Simulation summary

gaseous Ge(OH)(dmap) (name: (1-dimethylamino-2-propoxo)(hydroxo)germanium) was studied in ωB97X-D3(BJ), where its shortest Ge-O distance (center to ligand) equals 1.827 Å, its longest Ge-O distance (center to ligand) equals 1.844 Å, its Ge-N distance equals 2.186 Å, its smallest N-Ge-O angle equals 81 degrees, its largest N-Ge-O angle equals 88 degrees and its O-Ge-O angle equals 98 degrees.

gaseous Ge(dmamp)2 (dmamp: 1-dimethylamino-2-methyl-2-propoxo) was studied in PBE0-D3(BJ), where its shortest Ge-O distance (centre to ligand) equals 1.848 Å, its longest Ge-O distance (centre to ligand) equals 1.872 Å, its shortest Ge-N distance (centre to ligand) equals 2.320 Å, its longest Ge-N distance (centre to ligand) equals 2.536 Å, its intrinsic atomic orbital charge on the central Ge equals 0.65 e and its Bader charge on the central Ge equals 1.25 e.